amorphous In-Ga-Zn-O (In:Ga:Zn = 1:3:6), Zn atom (neighbours O at 1.90, 1.92 and 2.01 Å; nearest metal Ga at 2.83 Å; 2.14 Å from the defect) at an O vacancy (charge +1; the missing O was bonded to 1 Ga and 3 Zn; nearest metals Ga at 1.8 Å, Zn at 1.9 Å, Zn at 2.1 Å, Zn at 2.6 Å and Zn at 3.3 Å)
functional: LAK on r²SCAN geometries
remark: not checked against measurements; a learned potential made the glass; the isotropic part lacks core polarization; this form is never the stable one in HSE06
isotropic ⁶⁷Zn hyperfine coupling: 17.2 MHz
principal ⁶⁷Zn hyperfine value (smallest in size): 9.9 MHz
principal ⁶⁷Zn hyperfine value (middle in size): 13.7 MHz
principal ⁶⁷Zn hyperfine value (largest in size): 27.9 MHz

gaseous TiCl, name: titanium monochloride
functional: ωB97X-D3(BJ)
zero-point energy: 0.025 eV
harmonic wavenumber: 407 cm-1

gas-phase EI fragmentation AsCl2(NCO) + e⁻ → [AsCl(NCO)]⁺ + Cl + 2e⁻
functional: B2GP-PLYP-D3(BJ)//ωB97X-D3(BJ)
remark: not checked against measurements
thermochemical threshold energy at 0 K: 11.44 eV

gas-phase dissociative ionization e⁻ + HfCp(NH2)3 → Hf(NH2)3⁺ + Cp + 2 e⁻
functional: PBE0-D3(BJ)//ωB97X-D3(BJ)
remark: not checked against measurements
thermochemical threshold energy at 0 K: 9.99 eV

SrTiO3 perovskite with 2 Sc on Ti sites and 1 oxygen vacancy per 4 f.u., most stable configuration found, fully relaxed, monoclinic Cm, pseudocubic a ≤ b ≤ c
functional: r²SCAN+rVV10
remark: not checked against measurements; omits the quantum motion that keeps real SrTiO3 non-polar; includes local shifts around the defects
mean polar displacement of Ti along a: 0.000 Å
mean polar displacement of Ti along b: 0.140 Å
mean polar displacement of Ti along c: 0.092 Å
ionic polarization from formal charges: 16.3 μC/cm²

Sb-substituted θ-CuAl2(001) (Al-terminated, one Al → Sb, site depth 2.3 Å)
functional: rev-vdW-DF2
remark: this method missed its lab check on pure metals
substitution energy (Sb taken from gaseous SbH3 minus 3/2 H2, Al returned to solid Al): -0.51 eV
segregation energy (from the like site 4.7 Å deep, negative if this site is favored): 0.04 eV

amorphous TiO2 surface with an OH density of 4.1 nm⁻², tetrakis(tert-butoxo)hafnium adsorbed, 1.46 nm² surface unit cell
functional: HSE06-D3(BJ)//r²SCAN+rVV10
remark: not checked against measurements; crowded by its periodic images; one patch of a glass that a learned potential made
molecular adsorption energy (negative if bound): -2.66 eV

Rh_Co in CoSi2(111) (Si-terminated, site depth 0.7 Å)
functional: rev-vdW-DF2
height of Rh above the clean surface's top atoms: -0.51 Å
displacement of Rh from the lattice site: 0.18 Å
distance from Rh to the nearest Si: 2.41 Å
Bader charge of Rh: -1.34 e
largest displacement of a host atom: 0.19 Å